Compound & System & Method & ⁶⁹Ga quadrupolar coupling constant CQ [MHz] & Nuclear quadrupole coupling asymmetry η & net spin within the atom's Voronoi cell [electrons] & s-projected spin magnetization within the atom's PAW sphere [electrons] & p-orbital spin population in the atom's PAW sphere [electrons] & d-projected spin magnetization within the atom's PAW sphere [electrons] \\
\hline
α-GaN & Ga-site Li (LiGa), charge 0, spin 1, about Cs symmetry, nucleus: Ga with 4 N at 1.91 to 1.96 Å, 3.84 Å from the atom with the most spin, mean of 2 alike & HSE06 & -13.0 & 0.03 & 0.000 & -0.001 & 0.001 & 0.001 \\